First-principles data

Compound	System	Functional	Remark	TS energy vs. gas-phase reactant [eV]	E_TS(covered) − E_TS(clean), both relative to the gas phase [eV]
the reaction RuF5* → RuF4* + F* on Al-terminated RuAl(100) precovered with 4.7 C2H5 per nm²	1.07 nm² cell	RPBE//rev-vdW-DF2	the layer rearranges into a higher form than its reference, and a lower one may exist	-5.10	2.11